Simulation summary

r2SCAN predicts that rhombohedral Al2 F9 Tl3 (#167) has an average atomic basin volume of thallium from Bader analysis of 27.5 Å³, an average atomic basin volume of aluminum from Bader analysis of 3.1 Å³ and an average atomic basin volume of fluorine from Bader analysis of 14.2 Å³. r2SCAN predicts that tetragonal Hf1 Pt6 Sb1 (#123) has an average atomic basin volume of hafnium from Bader analysis of 11.2 Å³, an average atomic basin volume of platinum from Bader analysis of 17.4 Å³ and an average atomic basin volume of antimony from Bader analysis of 15.8 Å³. r2SCAN gives orthorhombic C2 Cu1 Sc4 (#63) an average atomic basin volume of scandium from Bader analysis of 11.6 Å³, an average atomic basin volume of copper from Bader analysis of 28.1 Å³ and an average atomic basin volume of carbon from Bader analysis of 18.9 Å³. r2SCAN+rVV10 gives monoclinic Na3 Np2 Pa1 Te6 (#12) an average atomic basin volume of sodium from Bader analysis of 10.1 Å³, an average atomic basin volume of protactinium from Bader analysis of 24.2 Å³, an average atomic basin volume of neptunium from Bader analysis of 24.1 Å³ and an average atomic basin volume of tellurium from Bader analysis of 47.6 Å³. r2SCAN predicts that orthorhombic Ag2 Ba1 Mg10 (#69) has an average atomic basin volume of barium from Bader analysis of 30.4 Å³, an average atomic basin volume of magnesium from Bader analysis of 17.3 Å³ and an average atomic basin volume of silver from Bader analysis of 42.5 Å³. r2SCAN+rVV10 gives triclinic C3H3O2N4I (#2) an average atomic basin volume of carbon from Bader analysis of 8.9 Å³, an average atomic basin volume of hydrogen from Bader analysis of 6.2 Å³, an average atomic basin volume of oxygen from Bader analysis of 16.6 Å³, an average atomic basin volume of nitrogen from Bader analysis of 10.7 Å³ and an average atomic basin volume of iodine from Bader analysis of 40.0 Å³. r2SCAN predicts that orthorhombic Co1 In1 Mg4 (#71) has an average atomic basin volume of magnesium from Bader analysis of 8.3 Å³, an average atomic basin volume of cobalt from Bader analysis of 35.6 Å³ and an average atomic basin volume of indium from Bader analysis of 53.1 Å³. r2SCAN+rVV10 gives monoclinic Ir2 Nb1 Te6 (#12) an average atomic basin volume of iridium from Bader analysis of 20.2 Å³, an average atomic basin volume of niobium from Bader analysis of 16.0 Å³ and an average atomic basin volume of tellurium from Bader analysis of 28.6 Å³. r2SCAN predicts that tetragonal B1 Ge2 V5 (#140) has an average atomic basin volume of vanadium from Bader analysis of 10.5 Å³, an average atomic basin volume of germanium from Bader analysis of 18.0 Å³ and an average atomic basin volume of boron from Bader analysis of 10.7 Å³. r2SCAN predicts that triclinic B4 F2 Hg1 O6 (#2) has an average atomic basin volume of mercury from Bader analysis of 19.9 Å³, an average atomic basin volume of boron from Bader analysis of 1.3 Å³, an average atomic basin volume of oxygen from Bader analysis of 14.9 Å³ and an average atomic basin volume of fluorine from Bader analysis of 14.8 Å³. r2SCAN+rVV10 gives triclinic C2H6BF4N5 (#2) an average atomic basin volume of carbon from Bader analysis of 4.5 Å³, an average atomic basin volume of hydrogen from Bader analysis of 2.7 Å³, an average atomic basin volume of boron from Bader analysis of 1.0 Å³, an average atomic basin volume of nitrogen from Bader analysis of 14.3 Å³ and an average atomic basin volume of fluorine from Bader analysis of 15.2 Å³. r2SCAN predicts that tetragonal Fe1 Pt4 (#87) has an average atomic basin volume of iron from Bader analysis of 9.7 Å³ and an average atomic basin volume of platinum from Bader analysis of 16.1 Å³.